Simulation summary

According to a hydrogen-like model (on r2SCAN+rVV10's band mass), Sb vacancy in In3GaSb4 [I-42m] (remark: a hydrogen-like estimate) has a distance of the anion vacancy's deepest level from a band edge, by DD-RSH-CAM of 0.00 eV and a defect's donor level by DD-RSH-CAM, below the conduction-band bottom of 0.00 eV.
At the the study of a defect in DD-RSH-CAM (with r2SCAN+rVV10's lattice and size correction) level, an As vacancy in In₇AlAs₈ [No. 216] shows a distance of the anion vacancy's deepest level from a band edge, by DD-RSH-CAM of 0.04 eV.
At the the study of a defect in DD-RSH-CAM (with r2SCAN's lattice and size correction) level, an As vacancy in Ga₈As₇P [No. 216] shows a distance of the anion vacancy's deepest level from a band edge, by DD-RSH-CAM of 0.07 eV.